Calculated properties

r2SCAN gives an O atom (bonded to 2 Ga and 2 Zn; 3.64 Å from the defect) at an O vacancy (charge 0; the missing O was bonded to 2 Ga and 1 Zn; nearest metals Zn at 1.6 Å, Ga at 1.7 Å, Ga at 2.4 Å, Ga at 3.1 Å and Ga at 3.2 Å) in a-GaZnO (Ga:Zn = 2:1) (remark: not checked against measurements; a learned potential made the glass; with the core hole its sign may differ) an O 1s BE shift (initial state only) vs. mean O BE of the defect-free film of 0.28 eV and an initial-state O 1s core-level shift (CLS) from the same atom's binding energy in the pristine structure of -0.05 eV. r2SCAN gives O at an interstitial site in amorphous In-Ga-Zn oxide (In:Ga:Zn = 3:1:2 at. ratio) (at a site where it rests at charge 0 as a peroxide ion, with O bonded to Ga at 1.86 Å, In at 2.27 Å, and O bonded to Zn at 2.02 Å, In at 2.32 Å) (remark: a learned potential made the glass; not checked against measurements, and a related check on crystals missed; the RPA puts such levels lower in energy; one site in one model) a (0/2-) thermodynamic transition level below the conduction band edge of 0.46 eV. HSE06 gives vanadium incorporated on the indium sublattice in bixbyite diindium trioxide (charge 0, spin 1, on the In site with 6 O at a mean 2.19 Å, about C2 symmetry, nucleus: O with 1 V at 2.07 Å and 3 In at 2.17 to 2.25 Å, 2.07 Å from the atom with the most spin, mean of 2 alike) a site-projected net spin of p character (PAW sphere) of -0.010 electrons. RPBE-D3//r2SCAN+rVV10 gives Si(OEt)4 adsorbed on hydroxylated rutile SnO2(110), with 4.7 terminal OH and 4.7 bridging OH per nm² (coverage 0.78 per nm², intact) (remark: not checked against measurements; depends on the slab's thickness) an adsorption energy (negative if bound) of -0.83 eV.